DFT results

PBEsol on HSE06 geometries gives W on In's site next to a vacancy of In in bixbyite In2O3 [Ia-3] (charge +1, spin 1/2, on the In site with 6 O at a mean 2.18 Å and the In site with 6 O at a mean 2.19 Å, about C1 symmetry, nucleus: In with 6 O at 2.10 to 2.27 Å, 2.22 Å from the atom with the most spin) (remark: this charge is never the stable one; the sign means little, as η is near 1) a ¹¹⁵In nuclear quadrupole coupling constant of 150 MHz.